InSb-IV [Cmcm, #63] by G0W0 from r²SCAN => G0W0 quasiparticle lifetime of electrons 2 eV above the Fermi level 13.3 fs, G0W0 electron inelastic mean free path at 2 eV 10.2 nm, G0W0 electron inelastic mean free path at 5 eV 2.6 nm, G0W0 quasiparticle lifetime of holes 2 eV below the Fermi level 8.5 fs, G0W0 hole inelastic mean free path at 2 eV 6.8 nm
Cd3In [Cmcm, #63] by G0W0 from r²SCAN => G0W0 quasiparticle lifetime of electrons 2 eV above the Fermi level 12.0 fs, G0W0 electron inelastic mean free path at 2 eV 17.2 nm, G0W0 electron inelastic mean free path at 5 eV 4.2 nm, G0W0 quasiparticle lifetime of holes 2 eV below the Fermi level 12.6 fs, G0W0 hole inelastic mean free path at 2 eV 14.5 nm
Ag2HgZn2 [R-3m, #166] by G0W0 from r²SCAN => G0W0 quasiparticle lifetime of electrons 2 eV above the Fermi level 16.7 fs, G0W0 electron inelastic mean free path at 2 eV 18.2 nm, G0W0 electron inelastic mean free path at 5 eV 4.8 nm, G0W0 quasiparticle lifetime of holes 2 eV below the Fermi level 13.1 fs, G0W0 hole inelastic mean free path at 2 eV 15.7 nm
In5Te4Br [I4/mmm, #139], start: r²SCAN by G0W0 from r²SCAN => G0W0 quasiparticle lifetime of electrons 2 eV above the Fermi level 13.2 fs, G0W0 electron inelastic mean free path at 2 eV 7.3 nm, G0W0 quasiparticle lifetime of holes 2 eV below the Fermi level 7.8 fs, G0W0 hole inelastic mean free path at 2 eV 3.3 nm, G0W0 electron inelastic mean free path at 5 eV 1.5 nm
Ti4Os3 [I4/mmm], start: r²SCAN by G0W0 from r²SCAN => G0W0 quasiparticle lifetime of electrons 2 eV above the Fermi level 9.1 fs, G0W0 electron inelastic mean free path at 2 eV 2.3 nm, G0W0 quasiparticle lifetime of holes 2 eV below the Fermi level 10.6 fs, G0W0 hole inelastic mean free path at 2 eV 3.6 nm, G0W0 electron inelastic mean free path at 5 eV 0.9 nm
YTe3 [Cmcm], start: r²SCAN by G0W0 from r²SCAN => G0W0 quasiparticle lifetime of electrons 2 eV above the Fermi level 17.9 fs, G0W0 electron inelastic mean free path at 2 eV 11.4 nm, G0W0 quasiparticle lifetime of holes 2 eV below the Fermi level 7.8 fs, G0W0 hole inelastic mean free path at 2 eV 3.2 nm, G0W0 electron inelastic mean free path at 5 eV 2.0 nm
Cs2BaIr [Cmcm], start: r²SCAN by G0W0 from r²SCAN => G0W0 quasiparticle lifetime of electrons 2 eV above the Fermi level 1.9 fs, G0W0 electron inelastic mean free path at 2 eV 0.4 nm, G0W0 quasiparticle lifetime of holes 2 eV below the Fermi level 2.6 fs, G0W0 hole inelastic mean free path at 2 eV 0.3 nm, G0W0 electron inelastic mean free path at 5 eV 0.3 nm
Ti3V5Al [Imm2, #44], start: r²SCAN by G0W0 from r²SCAN => G0W0 quasiparticle lifetime of electrons 2 eV above the Fermi level 4.5 fs, G0W0 electron inelastic mean free path at 2 eV 0.8 nm, G0W0 quasiparticle lifetime of holes 2 eV below the Fermi level 2.3 fs, G0W0 hole inelastic mean free path at 2 eV 0.5 nm, G0W0 electron inelastic mean free path at 5 eV 0.4 nm